Computed values

DFT (r2SCAN) predicts that missing O atom with N added, near the boundary of amorphous Al$_{2}$O$_{3}$ on amorphous InGaZnO$_{4}$ (2.0 angstroms inside the Al$_{2}$O$_{3}$ (amorphous) from interface 1) (remark: one site in one model; a lower structure may be missing; includes a wider rearrangement of the stack; not checked against measurements) has a passivation reaction energy referenced to N$_{2}$ molecules, with the Fermi level at mid-gap of amorphous InGaZnO$_{4}$ (negative = exothermic) of 1.99 eV and a passivation energy relative to NH$_{3}$ less 3/2 H$_{2}$, E$_{F}$ at midgap of amorphous InGaZnO$_{4}$ (negative if exothermic) of 2.98 eV.